With ωB97X-D3(BJ), we obtain for the first-order saddle point on the gas-phase ligand-exchange pathway from ZrF4 + BCl3 to ZrClF3 + BCl2F (singlet pathway, elementary step 2 of 2) a Zr-F distance (bond that the reaction breaks) of 2.28 Å, a Zr-F Mayer bond order (bond that the reaction breaks) of 0.24, a B-Cl distance (bond that the reaction breaks) of 2.16 Å, a B-Cl Mayer bond order (bond that the reaction breaks) of 0.54, a Zr-Cl distance (bond that the reaction forms) of 2.48 Å and a Zr-Cl Mayer bond order (bond that the reaction forms) of 0.71.